Co3Rh3Pt2 (space group Pmm2, #25) by r²SCAN (remark: doubtful: it includes the strain energy of another functional's geometry) => formation energy -0.05 eV/atom
NbPt2 (space group Immm) by LDA+SOC (remark: doubtful: it includes the strain energy of another functional's geometry) => formation energy -0.68 eV/atom
Zr3TiIn2C2 (space group P3m1, #156) by AM05 (remark: doubtful: it includes the strain energy of another functional's geometry) => formation energy -0.73 eV/atom
TaCo2B4 (space group Immm) by SevenNet-0 (machine-learned potential) => formation energy -0.53 eV/atom
Ti3Pd3GeSi2 (space group Imm2, #44) by GGA-PBEsol => formation energy -0.69 eV/atom
C5H12S4 (space group I-4) by rVV10 => formation energy -0.15 eV/atom
Mg2Sc6O (space group Fm-3m, #225) by HSE => formation energy -0.67 eV/atom
La2Pd4Al3Si (space group P-4m2, #115) by PET-OMat-S (machine-learned potential) => formation energy -0.87 eV/atom
Pu2InSi (space group P4/mmm, #123) by BEEF-vdW (remark: not the ground state) => formation energy -0.34 eV/atom
Mg2PbSe2Te (space group Cmc21) by PET-MAD-S 1.6 (machine-learned potential) (remark: doubtful: it relaxed to a cell whose proportions differ from the given one's by over 8%) => formation energy -1.05 eV/atom
Y4PtGa3 (space group Imm2, #44) by SevenNet-l3i5 (machine-learned potential) => formation energy -0.81 eV/atom
Bi2SO6 (space group Cmce, #64) by PBEsol+D3(BJ) (remark: doubtful: it includes the strain energy of another functional's geometry) => formation energy -1.08 eV/atom
GaAlAsSb (space group P2/m, #10) by GGA-PBEsol => formation energy -0.03 eV/atom
TiAlO3 (space group Pnma, #62) by r²SCAN => formation energy -3.17 eV/atom
TiCuSiP (space group P4/nmm, #129) by RPA@r2SCAN => formation energy -0.55 eV/atom
ZrSi3C2Ge2 (space group P-4m2, #115) by r²SCAN => formation energy 0.01 eV/atom
IrOBr (space group Pmmn, #59) by GGA-PBEsol (remark: doubtful: it includes the strain energy of another functional's geometry) => formation energy -0.29 eV/atom
CaSnF6 (space group Fm-3m) by DFT-LDA (remark: doubtful: it includes the strain energy of another functional's geometry) => formation energy -3.25 eV/atom
TaAg (space group P4/nmm, #129) by BLYP => formation energy 0.27 eV/atom
Rb3KIn4P4H4 (space group R3m, #160) by r²SCAN => formation energy -0.42 eV/atom
TiW2NiSi4 (space group Pm) by r2SCAN+rVV10 => formation energy -0.21 eV/atom
Li3NpS4 (space group Fmmm, #69) by r²SCAN (remark: doubtful: it includes the strain energy of another functional's geometry) => formation energy -1.54 eV/atom
Sn7SiC4 (space group P3m1, #156) by SCAN => formation energy 0.71 eV/atom
Cd7S5SeTe (space group R3m, #160) by OFR2 (remark: doubtful: it includes the strain energy of another functional's geometry) => formation energy -0.59 eV/atom
CoPt4Ni3 (space group I4/mmm, #139) by optPBE-vdW (remark: doubtful: it includes the strain energy of another functional's geometry) => formation energy -0.06 eV/atom
Nb6GaPb (space group Pm-3, #200) by SevenNet-0 (machine-learned potential) => formation energy -0.04 eV/atom
ZrMoSn2S8 (space group C2/m) by DFT-LDA (remark: doubtful: it includes the strain energy of another functional's geometry) => formation energy -0.76 eV/atom
PtNb2Te6 (space group C2/m, #12) by rev-vdW-DF2 => formation energy -0.40 eV/atom
YNiIn (space group P6_3/mmc, #194) by r²SCAN => formation energy -0.47 eV/atom
RbCuFeTe2 (space group I-4m2, #119) by MACE-MPA-0 (machine-learned potential) (remark: not the ground state) => formation energy -0.36 eV/atom
TiSeO5 (space group C2/c, #15) by r²SCAN => formation energy -1.75 eV/atom
Pt5Ni2Si2Ge2 (space group P3m1, #156) by mBEEF (remark: doubtful: it includes the strain energy of another functional's geometry) => formation energy -0.48 eV/atom